First-principles data

Crystal  Symmetry  Case  Method  Remark  Result
metal-ferroelectric-metal stack of (001)-oriented Pca2_1 ZrO2 and Si-terminated CoSi2(001) at zero bias  -  8 cation layers thick, fluorite-type CoSi2 strained to match the film, abrupt interfaces, single domain, polarization relative to cubic fluorite  RPBE on r2SCAN+rVV10 geometries  not checked against measurements  out-of-plane electric field in the film (negative when opposite to the polarization) 0.4 MV/cm
bare monoclinic ZrO2(-111)  -  O atom (in C4H9O; bonded to C, and to Zr of the surface; accepting an H bond from O) of reacted tBuOH (split into C4H9O (on Zr) and H (on O)), coverage 0.75 per nm²  r2SCAN on r2SCAN+rVV10 geometries  other products may be lower  net Bader charge of the oxygen atom in the ground state -1.23 e; atoms-in-molecules (AIM) charge on O with the core vacancy present and its charge counted -0.73 e; change in adsorbate Bader electron population from the ground state to the core-hole state (overestimates electron transfer) 0.29
adsorbate-free Ru(0001)  -  surface Ru atom (bonded to 9 Ru, and to Br of the adsorbate; level with the adsorbate-free surface's top heavy atom; one of 3 alike) beside intact adsorbed SiBr4, adsorbate coverage of 0.99 per nm²  r2SCAN+rVV10  at best metastable, as a reacted form is lower  minimum bond distance r_min(Ru–Ru) 2.58 angstrom; longest Ru-Ru bond distance 2.76 angstrom; distance from surface Ru to the bonded Br atom of the adsorbate 2.62 angstrom
SiHI2 on EtCp-covered Ni/Si-terminated NiSi(111) (1.9 EtCp per nm²)  -  surface cell area 1.54 nm²  RPBE//rev-vdW-DF2  the same calculation in rev-vdW-DF2 missed its lab check on clean surfaces  reaction energy to form it from the gases HI, SiH4 and H2 -1.63 eV
AuAl2  Fm-3m  Os migration by the vacancy mechanism, on Al's site, paired with a vacancy of Al, rich limits set by the pure elements or spontaneous vacancies, ignoring other compounds  PBEsol on r2SCAN geometries  the same calculation in r2SCAN missed its lab check; diffusion in real samples may be far faster  Ea for diffusion, equilibrium cv, Au-rich 2.05 eV; Ea for diffusion, equilibrium cv, Al-rich 2.73 eV
Al  Fm-3m, #225  pair of substitutional manganese (replacing aluminum) and interstitial nitrogen atoms, supercell, N_sites = 108  RPBE on rescaled r2SCAN geometries  not checked against measurements; may not be converged with the k-mesh; only an order of magnitude, with no vibrational entropy  log₁₀ K_pair at 100 °C (dilute-limit equilibrium ratio of pair concentration to the product of isolated-solute concentrations, all per host atom) 1.8; log₁₀ K_pair at 400 °C (dilute-limit equilibrium ratio of pair concentration to the product of isolated-solute concentrations, all per host atom) 1.5
wurtzite GaN  P6_3mc, #186  Sc at the Ga position complexed with Al at the Ga position, charge 0, atom: Sc with 4 N at 2.06 to 2.07 Å, part of the defect  r2SCAN ΔSCF  such values missed their lab check, which had only other elements  Sc 2p core-level shift with respect to Sc_Ga in the 0 charge state 0.03 eV; Sc 2p initial-state CLS vs. Sc_Ga (q = 0) 0.03 eV; final-state contribution to the Sc 2p core-level shift relative to Sc on the Ga site in charge state 0 0.00 eV
Mo at the Σ9 (114)[1-10] symmetric tilt boundary in face-centred cubic Ir  -  0.8 solutes per nm² of boundary  PBEsol  the same calculation in r2SCAN missed its lab check; a lower structure may exist  min. E_seg, E(most stable segregation site) − E(most stable site in bulk Ir) -0.41 eV
wet-etch step in which OH⁻ breaks the Ge-O bond of Ge(OH)3-OH in water  -  3 added explicit waters, c(etchant) = 1 mol/L, along the associative path  LC-ωPBE-D3(BJ)/SMD//B3LYP-D4  this method missed its lab check  reactant-complex free energy at 25 °C, referenced to the free reactants 2.4 kJ/mol; free energy of TS1 (Ge–O formation with H transfer) relative to the isolated reactants at 25 °C 34.0 kJ/mol; Gibbs energy of the addition intermediate at 25 °C measured from the isolated reactants -5.1 kJ/mol; Gibbs free energy ΔG at 25 °C of the second transition state, involving cleavage of the Ge–O bond and 2 hydrogen transfers, referenced to infinitely separated reactants 35.2 kJ/mol; ΔG(separated reactants → product complex) at 25 °C 3.1 kJ/mol
hydroxylated α-Al2O3(0001) surface with 15.3 nm⁻² of bridging OH  -  reaction O-H* + As(NMe2)3 → O-As(NMe2)2* + HNMe2 (first ligand exchange), 1.37 nm² supercell  RPBE//r2SCAN+rVV10  not checked against measurements  reactant adsorption energy (negative if bound) 0.57 eV; E(separated products) − E(separated reactants) 0.63 eV; energy of reaction ΔEr at the most favourable site studied (reactants and products both separated) 0.50 eV; net energy change for adsorption plus surface reaction, starting from separated reactants and excluding product desorption 2.14 eV
diamond cubic Si  -  Cr in an interstitial position complexed with substitutional Au, charge -1, spin 2, about Cs symmetry, nucleus: Cr with 9 Si at 2.48 to 2.80 Å and 1 Au at 2.59 Å, part of the defect and with the most spin  HSE06  transition-metal guests' couplings missed their lab check; sensitive to the k-mesh; rough, as it's sensitive to the k-mesh; the orbital term is left out, and may be large  ⁵³Cr isotropic HFCC a_iso 11.8 MHz; b(⁵³Cr) (hyperfine convention A∥ = a_iso + 2b) -1.25 MHz
hexagonal La2O3  P-3m1  Ge on La's site, net spin 1 μB at charge 0 and 0 μB at charge -1, in a metastable form at charge 0  DD-r2SCAN  one charge is never the lowest (negative U); such values missed their lab check  E_rel (q = 0, from the q = -1 geometry) 1.30 eV; Huang–Rhys factor for lattice relaxation after the charge-state change -1 → 0, evaluated in charge state 0 35; effective mode energy in charge state 0, one-dimensional 0/-1 configuration coordinate 33 meV; E_rel (q = -1, from the q = 0 geometry) 1.37 eV; Huang–Rhys factor for lattice relaxation after the charge-state change 0 → -1, evaluated in charge state -1 38; effective mode energy in charge state -1, one-dimensional 0/-1 configuration coordinate 32 meV
bare monoclinic HfO2(001)  -  C atom (in C2H6N; bonded to 3 H and N; one of 2 alike) of reacted SiH(NMe2)3 (split into C4H13N2Si (on Hf and O) and C2H6N (on Hf)), coverage 0.95 per nm²  r2SCAN ΔSCF on r2SCAN+rVV10 geometries  not checked against measurements; the surface is metastable, as it has a lower form; other products may be lower  shift in carbon 1s binding energy from that of carbon bonded to 3 H and N in tris(dimethylamino)silane vapour -0.50 eV; initial-state C 1s binding-energy shift vs. C bound to 3 H and N in gas-phase tris(dimethylamino)silane (TDMAS) 0.68 eV; ΔBE_FS(C 1s) vs. C bonded to 3 H and N in gas-phase HSi(NMe2)3 -1.18 eV
a-InZnO (In:Zn = 5:1)  -  O atom (neighbours In at 2.10 Å (which has 5 O), In at 2.14 Å (5 O), In at 2.20 Å (5 O), In at 2.55 Å (7 O)), pristine, quenched model 3  HSE06 ΔSCF on r2SCAN geometries  not checked against measurements; a learned potential made the glass  ΔBE(O 1s) relative to the O mean in the defect-free film 0.11 eV
4H-SiC  P6_3mc, #186  Hg at the Si position, 4H polytype, charge -1, spin 1/2, on the hexagonal site of Si, about C1 symmetry, nucleus: Si with 4 C at 1.85 to 1.90 Å, 5.01 Å from the atom with the most spin  r2SCAN on HSE06 geometries  -  spin-up minus spin-down electron count in the atom's Voronoi cell 0.012 electrons
RuF4(ads) → RuF3(ads) + F(ads) on RuAl(110) with mixed Al/Ru termination  -  -  harmonic transition-state theory on rev-vdW-DF2  this method missed its lab check on barriers  lg(k_fwd/s⁻¹) at 200 °C 7.8; lg(k_fwd/s⁻¹) at 300 °C 8.7; lg(k_fwd/s⁻¹) at 400 °C 9.3; log₁₀(k_−1/s⁻¹), reverse step, per site with θ = 1 for each reacting adsorbate, T = 300 °C 2.2